Computed values

* lithium zinc nitride in P63mc, No. 186: rev-vdW-DF2 volumetric mass density 4.87 g/cm³; vs measured: LiZnN (antifluorite type, F-43m): density = 4.61 g/cm³
* S4Sc5 in P-3m1, No. 164: GGA-PBEsol volumetric mass density 3.60 g/cm³, density of states at the Fermi level 0.72 per eV per atom
* herzenbergite (stannous sulfide): optB86b-vdW volumetric mass density 5.13 g/cm³, formation energy with respect to competing phases -120 meV/atom; vs measured: density = 5.08 g/cm³ (288 to 298 K)
* thallium indium selenide in R-3m, No. 166: r2SCAN+rVV10 volumetric mass density 7.42 g/cm³, formation energy with respect to competing phases 16 meV/atom, cohesion energy 3.25 eV per atom; vs measured: TlInSe2 (tetragonal, I4/mcm): density = 7.18 g/cm³ (single crystal, 293 K)
* O8Pr6Se in P-31m, No. 162: r²SCAN volumetric mass density 6.62 g/cm³, formation energy with respect to competing phases 93 meV/atom
* BrH2I2Rb in Imm2, No. 44: r2SCAN+rVV10 volumetric mass density 3.22 g/cm³, cohesion energy 2.25 eV per atom
* B2DyO6Sc in C2, No. 5: r²SCAN volumetric mass density 4.81 g/cm³, formation energy with respect to competing phases 49 meV/atom
* Ru2TaV in Fm-3m, No. 225: r²SCAN volumetric mass density 12.15 g/cm³, cohesion energy 6.65 eV per atom, density of states at the Fermi level 0.217 per eV per atom
* Br2Pt3SSe in Imm2, No. 44: r²SCAN volumetric mass density 8.68 g/cm³, formation energy with respect to competing phases 10 meV/atom
* B2CaIr in Pnma, No. 62: GGA-PBEsol volumetric mass density 8.66 g/cm³, density of states at the Fermi level 0.72 per eV per atom
* Cl4KRb2Tl in R3m, No. 160: r2SCAN+rVV10 volumetric mass density 4.11 g/cm³, formation energy with respect to competing phases 12 meV/atom, cohesion energy 3.28 eV per atom
* As2BaCu2 in P4/nmm, No. 129: r²SCAN volumetric mass density 6.91 g/cm³, formation energy with respect to competing phases 18 meV/atom, cohesion energy 3.72 eV per atom, density of states at the Fermi level 0.35 per eV per atom
* half-Heusler BiLaPd: r²SCAN volumetric mass density 9.09 g/cm³, formation energy with respect to competing phases -95 meV/atom, cohesion energy 4.54 eV per atom
* antiperovskite AlCY3: r²SCAN volumetric mass density 4.35 g/cm³, formation energy with respect to competing phases -92 meV/atom, cohesion energy 5.25 eV per atom, density of states at the Fermi level 0.09 per eV per atom
* CoGaLa2O6 in R-3, No. 148: r2SCAN+U volumetric mass density 7.34 g/cm³, formation energy with respect to competing phases -3 meV/atom
* layered caesium antimony iodide: r2SCAN+rVV10 volumetric mass density 4.69 g/cm³, formation energy with respect to competing phases -46 meV/atom, cohesion energy 2.53 eV per atom
* lead(II) tellurite in P21/c, No. 14: rev-vdW-DF2 volumetric mass density 7.20 g/cm³, formation energy with respect to competing phases 25 meV/atom; vs measured: PbTeO3 (monoclinic): density = 7.282 g/cm³ (X-ray density)
* F6SrZn2 in P-31m, No. 162: r²SCAN volumetric mass density 4.34 g/cm³, formation energy with respect to competing phases 12 meV/atom, cohesion energy 4.24 eV per atom
* Ba6AuInN2 in Cm: r²SCAN volumetric mass density 5.53 g/cm³, cohesion energy 3.37 eV per atom
* ZnAu2Br3Cl in Ima2: r2SCAN+rVV10 volumetric mass density 6.30 g/cm³, cohesion energy 2.67 eV per atom
* LiAuZn in P3m1: r²SCAN volumetric mass density 10.01 g/cm³, formation energy with respect to competing phases 18 meV/atom, cohesion energy 2.57 eV per atom, density of states at the Fermi level 0.27 per eV per atom
* MnNiO6Tl2 in R3, No. 146: r2SCAN+U volumetric mass density 9.18 g/cm³, formation energy with respect to competing phases 38 meV/atom
* CaO5Te2 in Fmm2, No. 42: r2SCAN+rVV10 volumetric mass density 5.37 g/cm³, cohesion energy 4.37 eV per atom
* As4BaCu4Ra in Cmmm, No. 65: GGA-PBEsol volumetric mass density 7.45 g/cm³, density of states at the Fermi level 0.47 per eV per atom
* In2P2Sr in R-3m, No. 166: r²SCAN volumetric mass density 4.77 g/cm³, formation energy with respect to competing phases -69 meV/atom
* BaGe3 in I4/mmm: r²SCAN volumetric mass density 5.98 g/cm³, formation energy with respect to competing phases 146 meV/atom, cohesion energy 3.74 eV per atom, density of states at the Fermi level 0.41 per eV per atom
* AcCsF6Li2 in Fm-3m, No. 225: r²SCAN volumetric mass density 6.35 g/cm³, formation energy with respect to competing phases 146 meV/atom, cohesion energy 4.80 eV per atom
* orthorhombic barium dibromide in Pnma, No. 62: r2SCAN+rVV10 volumetric mass density 4.90 g/cm³, formation energy with respect to competing phases -834 meV/atom, cohesion energy 4.29 eV per atom; vs measured: density = 4781 kg/m³ (297 K), cohesive energy = 3.97 eV per atom
* Sc5N4S in R-3m: r²SCAN volumetric mass density 4.15 g/cm³, formation energy with respect to competing phases 25 meV/atom, cohesion energy 6.37 eV per atom, density of states at the Fermi level 0.18 per eV per atom
* Ba3SbF4 in P4/mmm: r2SCAN+rVV10 volumetric mass density 5.39 g/cm³, formation energy with respect to competing phases 33 meV/atom, cohesion energy 5.07 eV per atom
* GaS3Zr in R3m, No. 160: r2SCAN+rVV10 volumetric mass density 3.83 g/cm³, formation energy with respect to competing phases 3 meV/atom, cohesion energy 5.03 eV per atom
* GeHg3Sr in P4/mmm, No. 123: r²SCAN volumetric mass density 9.82 g/cm³, cohesion energy 1.74 eV per atom, density of states at the Fermi level 0.29 per eV per atom